Calculated properties

Crystal; Space group; System; Theory; Remark; Result; measured
NbNOF6(110) surface; I2_13; -; r2SCAN+rVV10; -; ionization energy 10.14 eV; -
Bi3LaGe3Se3S9; Cc; -; DFT (r2SCAN); -; largest principal value of the r2SCAN BTE lattice thermal conductivity tensor at 300 K 0.41 W/m-K; -
V2TiO7; Pa-3; -; DFT (r2SCAN); -; magnetization M 0.00 μB/atom; -
PrB4; P4/mbm; -; DFT (r2SCAN); -; cell volume per atom 11.0 Å3/atom; -
Be3ZnTe4; I2_12_12_1; -; DFT (r2SCAN); -; magnetization M 0.00 μB/atom; -
ZnGeN2; Pca2_1; -; DFT (r2SCAN); -; "ρ 6.05 g/cm³; formation energy ΔEcp relative to the most competing phases -227 meV/atom; crystal binding energy relative to isolated atoms 4.04 eV atom⁻¹"; -
Tc4MoSi3(001) surface; I4/mcm; -; DFT (r2SCAN); -; work function 4.46 eV; -
Ni2BiO4; Fd-3m; -; r2SCAN+DMFT at 600 K, paramagnetic, with an assumed rate for phonons; -; "ρ_DMFT(600 K) 287 μΩ·cm; S (DMFT, 600 K) 24 μV K⁻¹"; -
Lu4Ba3O9; R3; temperature: 300; Boltzmann equation in the hybrid HSE06; -; "orientationally averaged κph at T = 300 K from the BTE with HSE06 force constants 1.43 W/m-K; κL along the lowest-κ direction at 300 K (HSE06, BTE) 1.37 W/m-K; κL anisotropy (max/min) at 300 K from the HSE06 phonon BTE 1.13; HSE06 average phonon linewidth-to-frequency ratio at 300 K 6.6 %; fraction of the lattice thermal conductivity due to wave-like tunneling at 300 K with the HSE06 hybrid functional 36 %"; -
Al2H; P42/mnm; -; r2SCAN, for the best-conducting or the mean polarisation; -; lowest plasmon energy ħω_p (highest-conductivity or averaged polarization) 16.72 eV; -
Nb2Ba4RaO9; I4mm; spin-orbit: if heavy; the bands' velocities (r2SCAN, with PBEsol's spin-orbit correction); -; r²SCAN intraband plasma frequency with spin-orbit coupling correction, if any 2.72 eV; -
hexagonal CdSe; -; -; hybrid DFT (HSE06); -; theoretical bandgap energy 1.54 eV; band gap = 1.74 eV (hexagonal)
YLa2C2; P-3m1; -; DFT (r2SCAN); -; enthalpy of formation -0.33 eV atom⁻¹; -
FeK2GeO4; Pca2_1; -; r2SCAN+U; -; "ρ 3.60 g/cm³; formation energy ΔEcp relative to the most competing phases 20 meV/atom"; -
Hg2Sn; P-3m1; (01-12) surface; r2SCAN+rVV10; perhaps lowered by a distortion; surface formation energy 0.37 J m⁻²; -
tetragonal inverse spinel SnMg2O4; -; -; G0W0 with spin-orbit coupling; -; theoretical bandgap energy 5.79 eV; -
V6PdBe; Pm-3; -; DFT (r2SCAN); -; cell volume per atom 13.1 Å3/atom; -
LiGeTe2; P-1; temperature: 600, bands: hse06, doping: 21; Boltzmann transport at a constant relaxation time (r2SCAN's bands fitted to HSE06's, with spin-orbit coupling); -; "thermoelectric power for 10²¹ holes/cm³ at 600 K assuming a constant relaxation time 96 μV K⁻¹; hole transport effective mass at 600 K and a carrier density of 10²¹ cm⁻³ 1.61 m0; hole complexity factor at 600 K and p = 10²¹ cm⁻³ 1.1; power factor S²σ at optimal hole doping at 600 K for a relaxation time of 10 fs 21.9 μW/(cm K²); best-axis power factor S²σ at optimal hole doping at 600 K for a relaxation time of 10 fs 50.8 μW/(cm K²); thermoelectric power factor (PF) anisotropy ratio, best/worst axis, with hole doping optimised for the best axis (T = 600 K) 8.1"; -
LiBeP; P63mc; temperature: 300, grain: 20; r2SCAN+rVV10; -; c-axis phonon thermal conductivity κph at T = 300 K (Boltzmann transport equation, r²SCAN meta-GGA) 11.81 W/m-K; -
Mo2WO6; P4_2/mnm; -; r2SCAN+U; -; bulk elastic modulus 219 GPa; -
Bi4Y5S; R-3m; -; DFT (PBEsol); -; cell volume per atom 28.2 Å3/atom; -
BeGeS2Cl2; I-42d; -; DFT (r2SCAN); -; "ρ 2.48 g/cm³; formation energy ΔEcp relative to the most competing phases 6 meV/atom; crystal binding energy relative to isolated atoms 3.72 eV atom⁻¹"; -
rock-salt CdTe(100) surface; -; -; r2SCAN+rVV10; -; surface formation energy 0.38 J m⁻²; -
Ta2Tl2SiBAsO12; P2_12_12_1; -; DFT (r2SCAN); -; magnetization M 0.00 μB/atom; -